Simulation summary

Experimentally, undoped SiO2 (quartz, P3121) has a band gap of 9.0 eV (approximate).
Q: What does HSE06@PBE give for the neutral silicon vacancy (V_Si) in alpha-cristobalite silica in P41212 (supercell size: 24 atoms)?
A: The calculated widest gap near the Fermi level is 3.944 eV, the calculated gap between filled and empty levels is 1.752 eV, the net spin moment of the cell is 4 μB and the largest spin moment on one atom is 0.559 μB.